Task: estimate the r²SCAN result for AgCd2BSe4 [I-4].
Answer: K$_{0}$ 63 GPa

Q: What does r²SCAN give for substitutional As on the O site in tetragonal Ba$_{3}$NiN$_{2}$O [P4/mmm] (1 out of 4)?
A: The calculated largest energy gap near the Fermi level is 0.384 eV and the calculated ε(lowest unoccupied) − ε(highest occupied) is 0.000 eV.

Q: What does PBE0 give for substitutional Si on the S site (site 7 of 7) in monoclinic Ag$_{4}$CdGe$_{2}$S$_{7}$ [Cc] (1 out of 14)?
A: The calculated largest energy gap near the Fermi level is 2.172 eV and the calculated ε(lowest unoccupied) − ε(highest occupied) is 2.172 eV.

Task: estimate the vdW-DF-C09 result for cubic Zn$_{3}$CuO$_{4}$ [Pm-3m].
Answer: near-Fermi-level density of states (DOS, window half-width ≈ 0.4 eV) 0.181 states/eV per atom, shear modulus (VRH average) 76.70 GPa, Hill Young's modulus E$_{H}$ 204.2 GPa, ω$_{max}$(Γ) of the simulation cell 496.4 cm-1, VRH Poisson's ratio 0.331 and longitudinal sound velocity v$_{l}$ (polycrystalline) 6.553 km/s